First-principles data

rock salt ZrN
functional: GGA-PBEsol
density of states N(E) averaged over approximately EF ± 0.2 eV: 0.322 states/eV per atom
Fermi velocity averaged over the Fermi surface: 10.47 10⁵ m/s
Hill shear modulus: 161.0 GPa
E_Hill: 403.3 GPa
elastic stiffness c11: 591.8 GPa
elastic stiffness c12: 111.8 GPa
experiment: shear modulus 157 GPa (cubic rocksalt), Young's modulus 510 GPa (fcc), C11 471 GPa (rock salt), C12 88 GPa (rock salt)

Cd2CrGe2 [Imm2]
functional: r²SCAN
density of states N(E) averaged over approximately EF ± 0.2 eV: 0.294 states/eV per atom
degree of spin polarisation around EF: 30.20 %
maximum local spin moment: 3.908 μ_B

Cu1 K1 N2 Nb1 [P-4m2], on the lattice of KCuVN2
functional: GGA-PBE
density of states N(E) averaged over approximately EF ± 0.2 eV: 0.476 states/eV per atom

Ge1 O2 Zn1 [P4/nmm]
functional: WC
density of states N(E) averaged over approximately EF ± 0.2 eV: 0.150 states/eV per atom

Co1 Ni1 Pt4 Ru2 [R-3m], on the lattice of Ru2CoNiAl4
functional: WC
density of states N(E) averaged over approximately EF ± 0.2 eV: 1.355 states/eV per atom
degree of spin polarisation around EF: -4.76 %
maximum local spin moment: 1.276 μ_B

Cu1 In1 Ni1 Sn1 [Pmn2₁]
functional: GGA-PBEsol
density of states N(E) averaged over approximately EF ± 0.2 eV: 0.393 states/eV per atom

PdNi3Ge2Si2 [Pm], at 10 GPa
functional: LAK
density of states N(E) averaged over approximately EF ± 0.2 eV: 0.248 states/eV per atom

Ag5 Cu1 Sn2 [Pmm2]
functional: PW91
density of states N(E) averaged over approximately EF ± 0.2 eV: 0.271 states/eV per atom